DFT results

DD-r2SCAN predicts that Sb on Si's site next to interstitial N in diamond cubic Si [Fd-3m] (in its lowest form at each charge) has a (2+/1+) thermodynamic transition level above the valence band edge of 0.08 eV, a pressure coefficient of ε(+2/+1) − EV of -9 meV/GPa and a d[EC − ε(+2/+1)]/dP of -8 meV/GPa. ωB97M-V/SMD//B3LYP-D4 predicts that Si–O bond cleavage in Si(OSiH3)2F-OSiH3 (a cluster model of SiO2) by H2SO4 in aqueous solution (3 more waters included explicitly, 1 mol dm⁻³ etchant with its components already associated, proceeds associatively) (remark: this method missed its lab check) has a gas-phase electronic energy component of the Gibbs free energy of activation at 25 °C of -120.9 kJ mol⁻¹ and a solvation contribution to the Gibbs free energy of activation (implicit solvent, 25 °C) of 117.9 kJ mol⁻¹.